First-principles data

When monoclinic Li₂PbO₂ (#15) is calculated with r²SCAN, the cell volume per atom is 12.0 Å³/atom.